a (10-13) grain boundary in Ru with its tight atom taken out by r²SCAN => average segregation energy per defect -0.881 eV, grain boundary energy per unit area 2.178 J m-2, excess free volume 0.533 Å, grain boundary specific resistivity 0.567 fΩ m²
a Σ9(221) grain boundary in Cu with S for its tight atom by PET-MAD (a learned potential) => average segregation energy per defect -0.24 eV, excess free volume 1.03 Å
a-Ti0.50Si0.50/Si (wide contact sample 1, dopant: B_Si, plane 3, site 1, NN: 4 Si) by r²SCAN (VASP, unrelaxed) => segregation energy E_seg from the bulk -0.93 eV, change in electron Schottky barrier height 0.180 eV
a Σ9(114) grain boundary in Mo, second form by r²SCAN => grain boundary energy per unit area 2.395 J m-2, excess free volume 0.0594 Å
C-doped Cu Σ5(310) GB (interstitial site 2) by LDA (SIESTA, on a learned potential's structure, single-ζ) => grain boundary specific resistivity 0.617 fΩ m²